Within scalar-relativistic r2SCAN, an isolated pair of neutral F and Pt atoms (lowest electronic state found, the interaction energy over the bare nuclei's repulsion) (remark: not checked against measurements) is found to have a V(r)/[Z₁Z₂e²/(4πε₀r)] at a separation of 0.25 Å of 0.167, a V(r)/[Z₁Z₂e²/(4πε₀r)] at a separation of 0.3 Å of 0.129, a V(r)/[Z₁Z₂e²/(4πε₀r)] at a separation of 0.35 Å of 0.100, a V(r)/[Z₁Z₂e²/(4πε₀r)] at a separation of 0.4 Å of 0.0795, a V(r)/[Z₁Z₂e²/(4πε₀r)] at a separation of 0.45 Å of 0.0640 and a V(r)/[Z₁Z₂e²/(4πε₀r)] at a separation of 0.5 Å of 0.0517.
Within scalar-relativistic r2SCAN, a single gas-phase pair of neutral Ar and Kr atoms (lowest state found, E_int/Vnn, with Vnn the nuclear repulsion energy) (remark: this method missed its lab check on noble gases' repulsion below 80 eV) is found to have a V(r)/[Z₁Z₂e²/(4πε₀r)] at a separation of 0.2 Å of 0.253, a V(r)/[Z₁Z₂e²/(4πε₀r)] at a separation of 0.25 Å of 0.194, a V(r)/[Z₁Z₂e²/(4πε₀r)] at a separation of 0.3 Å of 0.152, a V(r)/[Z₁Z₂e²/(4πε₀r)] at a separation of 0.35 Å of 0.122, a V(r)/[Z₁Z₂e²/(4πε₀r)] at a separation of 0.4 Å of 0.101 and a V(r)/[Z₁Z₂e²/(4πε₀r)] at a separation of 0.45 Å of 0.0827.
a single gas-phase pair of neutral C and Rh atoms (lowest state found, E_int/Vnn, with Vnn the nuclear repulsion energy) was studied in scalar-relativistic r2SCAN (remark: not checked against measurements), where its V(r)/[Z₁Z₂e²/(4πε₀r)] at a separation of 0.15 Å equals 0.343, its V(r)/[Z₁Z₂e²/(4πε₀r)] at a separation of 0.2 Å equals 0.270, its V(r)/[Z₁Z₂e²/(4πε₀r)] at a separation of 0.25 Å equals 0.213, its V(r)/[Z₁Z₂e²/(4πε₀r)] at a separation of 0.3 Å equals 0.168, its V(r)/[Z₁Z₂e²/(4πε₀r)] at a separation of 0.35 Å equals 0.133 and its V(r)/[Z₁Z₂e²/(4πε₀r)] at a separation of 0.4 Å equals 0.107.
Within scalar-relativistic r2SCAN, a single gas-phase pair of neutral Se and Cs atoms (lowest state found, E_int/Vnn, with Vnn the nuclear repulsion energy) (remark: not checked against measurements) is found to have a V(r)/[Z₁Z₂e²/(4πε₀r)] at a separation of 1.3 Å of 0.00356, a V(r)/[Z₁Z₂e²/(4πε₀r)] at a separation of 1.4 Å of 0.00262, a V(r)/[Z₁Z₂e²/(4πε₀r)] at a separation of 1.5 Å of 0.00191, a V(r)/[Z₁Z₂e²/(4πε₀r)] at a separation of 1.6 Å of 0.00138, a V(r)/[Z₁Z₂e²/(4πε₀r)] at a separation of 1.8 Å of 0.000680 and a V(r)/[Z₁Z₂e²/(4πε₀r)] at a separation of 2 Å of 0.000268.
Within scalar-relativistic r2SCAN, an isolated pair of neutral F and Mn atoms (lowest electronic state found, the interaction energy over the bare nuclei's repulsion) (remark: not checked against measurements) is found to have a V(r)/[Z₁Z₂e²/(4πε₀r)] at a separation of 1.5 Å of -0.00150.
Within scalar-relativistic r2SCAN, an isolated pair of neutral Mg and Y atoms (lowest electronic state found, the interaction energy over the bare nuclei's repulsion) (remark: not checked against measurements) is found to have a V(r)/[Z₁Z₂e²/(4πε₀r)] at a separation of 1.8 Å of 0.00173, a V(r)/[Z₁Z₂e²/(4πε₀r)] at a separation of 2 Å of 0.00103, a V(r)/[Z₁Z₂e²/(4πε₀r)] at a separation of 2.2 Å of 0.000561, a V(r)/[Z₁Z₂e²/(4πε₀r)] at a separation of 2.4 Å of 0.000244, a V(r)/[Z₁Z₂e²/(4πε₀r)] at a separation of 2.6 Å of 4.46e-05 and a V(r)/[Z₁Z₂e²/(4πε₀r)] at a separation of 2.8 Å of -6.06e-05.
Within scalar-relativistic r2SCAN, a single gas-phase pair of neutral Cu and Pt atoms (lowest state found, E_int/Vnn, with Vnn the nuclear repulsion energy) (remark: not checked against measurements; lacks spin-orbit coupling, which matters here) is found to have a V(r)/[Z₁Z₂e²/(4πε₀r)] at a separation of 1 Å of 0.00498, a V(r)/[Z₁Z₂e²/(4πε₀r)] at a separation of 1.1 Å of 0.00338, a V(r)/[Z₁Z₂e²/(4πε₀r)] at a separation of 1.2 Å of 0.00227, a V(r)/[Z₁Z₂e²/(4πε₀r)] at a separation of 1.3 Å of 0.00151, a V(r)/[Z₁Z₂e²/(4πε₀r)] at a separation of 1.4 Å of 0.000970 and a V(r)/[Z₁Z₂e²/(4πε₀r)] at a separation of 1.5 Å of 0.000591.
Within scalar-relativistic r2SCAN, a single gas-phase pair of neutral He and W atoms (lowest state found, E_int/Vnn, with Vnn the nuclear repulsion energy) (remark: not checked against measurements; lacks spin-orbit coupling, which matters here) is found to have a V(r)/[Z₁Z₂e²/(4πε₀r)] at a separation of 0.6 Å of 0.0402, a V(r)/[Z₁Z₂e²/(4πε₀r)] at a separation of 0.7 Å of 0.0280, a V(r)/[Z₁Z₂e²/(4πε₀r)] at a separation of 0.8 Å of 0.0198, a V(r)/[Z₁Z₂e²/(4πε₀r)] at a separation of 0.9 Å of 0.0141, a V(r)/[Z₁Z₂e²/(4πε₀r)] at a separation of 1 Å of 0.0100 and a V(r)/[Z₁Z₂e²/(4πε₀r)] at a separation of 1.1 Å of 0.00702.
a single gas-phase pair of neutral Be and Cu atoms (lowest state found, E_int/Vnn, with Vnn the nuclear repulsion energy) was studied in scalar-relativistic r2SCAN (remark: not checked against measurements), where its V(r)/[Z₁Z₂e²/(4πε₀r)] at a separation of 1.4 Å equals 0.00133, its V(r)/[Z₁Z₂e²/(4πε₀r)] at a separation of 1.5 Å equals 0.000188, its V(r)/[Z₁Z₂e²/(4πε₀r)] at a separation of 1.6 Å equals -0.000676 and its V(r)/[Z₁Z₂e²/(4πε₀r)] at a separation of 1.8 Å equals -0.00176.
Within scalar-relativistic r2SCAN, a single gas-phase pair of neutral Ag and In atoms (lowest state found, E_int/Vnn, with Vnn the nuclear repulsion energy) (remark: not checked against measurements) is found to have a V(r)/[Z₁Z₂e²/(4πε₀r)] at a separation of 0.8 Å of 0.0154, a V(r)/[Z₁Z₂e²/(4πε₀r)] at a separation of 0.9 Å of 0.0109, a V(r)/[Z₁Z₂e²/(4πε₀r)] at a separation of 1 Å of 0.00784, a V(r)/[Z₁Z₂e²/(4πε₀r)] at a separation of 1.1 Å of 0.00564, a V(r)/[Z₁Z₂e²/(4πε₀r)] at a separation of 1.2 Å of 0.00404 and a V(r)/[Z₁Z₂e²/(4πε₀r)] at a separation of 1.3 Å of 0.00285.
an isolated pair of neutral N and Se atoms (lowest electronic state found, the interaction energy over the bare nuclei's repulsion) was studied in scalar-relativistic r2SCAN (remark: not checked against measurements), where its V(r)/[Z₁Z₂e²/(4πε₀r)] at a separation of 0.125 Å equals 0.409, its V(r)/[Z₁Z₂e²/(4πε₀r)] at a separation of 0.15 Å equals 0.353, its V(r)/[Z₁Z₂e²/(4πε₀r)] at a separation of 0.2 Å equals 0.269, its V(r)/[Z₁Z₂e²/(4πε₀r)] at a separation of 0.25 Å equals 0.214, its V(r)/[Z₁Z₂e²/(4πε₀r)] at a separation of 0.3 Å equals 0.175 and its V(r)/[Z₁Z₂e²/(4πε₀r)] at a separation of 0.35 Å equals 0.140.
a single gas-phase pair of neutral Ca and Y atoms (lowest state found, E_int/Vnn, with Vnn the nuclear repulsion energy) was studied in scalar-relativistic r2SCAN (remark: not checked against measurements), where its V(r)/[Z₁Z₂e²/(4πε₀r)] at a separation of 1.2 Å equals 0.00666, its V(r)/[Z₁Z₂e²/(4πε₀r)] at a separation of 1.3 Å equals 0.00494, its V(r)/[Z₁Z₂e²/(4πε₀r)] at a separation of 1.4 Å equals 0.00366, its V(r)/[Z₁Z₂e²/(4πε₀r)] at a separation of 1.5 Å equals 0.00270, its V(r)/[Z₁Z₂e²/(4πε₀r)] at a separation of 1.6 Å equals 0.00197 and its V(r)/[Z₁Z₂e²/(4πε₀r)] at a separation of 1.8 Å equals 0.00103.
Within scalar-relativistic r2SCAN, a single gas-phase pair of neutral Ni and Rb atoms (lowest state found, E_int/Vnn, with Vnn the nuclear repulsion energy) (remark: not checked against measurements) is found to have a V(r)/[Z₁Z₂e²/(4πε₀r)] at a separation of 1.2 Å of 0.00321, a V(r)/[Z₁Z₂e²/(4πε₀r)] at a separation of 1.3 Å of 0.00214, a V(r)/[Z₁Z₂e²/(4πε₀r)] at a separation of 1.4 Å of 0.00139, a V(r)/[Z₁Z₂e²/(4πε₀r)] at a separation of 1.5 Å of 0.000871, a V(r)/[Z₁Z₂e²/(4πε₀r)] at a separation of 1.6 Å of 0.000526 and a V(r)/[Z₁Z₂e²/(4πε₀r)] at a separation of 1.8 Å of 0.000159.
a single gas-phase pair of neutral O and Co atoms (lowest state found, E_int/Vnn, with Vnn the nuclear repulsion energy) was studied in scalar-relativistic r2SCAN (remark: not checked against measurements), where its V(r)/[Z₁Z₂e²/(4πε₀r)] at a separation of 0.125 Å equals 0.420, its V(r)/[Z₁Z₂e²/(4πε₀r)] at a separation of 0.15 Å equals 0.365, its V(r)/[Z₁Z₂e²/(4πε₀r)] at a separation of 0.2 Å equals 0.276, its V(r)/[Z₁Z₂e²/(4πε₀r)] at a separation of 0.25 Å equals 0.213, its V(r)/[Z₁Z₂e²/(4πε₀r)] at a separation of 0.3 Å equals 0.169 and its V(r)/[Z₁Z₂e²/(4πε₀r)] at a separation of 0.35 Å equals 0.138.
a single gas-phase pair of neutral Ne and Cl atoms (lowest state found, E_int/Vnn, with Vnn the nuclear repulsion energy) was studied in scalar-relativistic r2SCAN (remark: not checked against measurements), where its V(r)/[Z₁Z₂e²/(4πε₀r)] at a separation of 0.9 Å equals 0.0209, its V(r)/[Z₁Z₂e²/(4πε₀r)] at a separation of 1 Å equals 0.0150, its V(r)/[Z₁Z₂e²/(4πε₀r)] at a separation of 1.1 Å equals 0.0112, its V(r)/[Z₁Z₂e²/(4πε₀r)] at a separation of 1.2 Å equals 0.00857, its V(r)/[Z₁Z₂e²/(4πε₀r)] at a separation of 1.3 Å equals 0.00664 and its V(r)/[Z₁Z₂e²/(4πε₀r)] at a separation of 1.4 Å equals 0.00508.
a single gas-phase pair of neutral V and Rh atoms (lowest state found, E_int/Vnn, with Vnn the nuclear repulsion energy) was studied in scalar-relativistic r2SCAN (remark: not checked against measurements; r2SCAN's free V atom has a configuration that isn't the lowest in CCSD(T)), where its V(r)/[Z₁Z₂e²/(4πε₀r)] at a separation of 1.5 Å equals 0.000277, its V(r)/[Z₁Z₂e²/(4πε₀r)] at a separation of 1.6 Å equals -5.63e-05 and its V(r)/[Z₁Z₂e²/(4πε₀r)] at a separation of 1.8 Å equals -0.000373.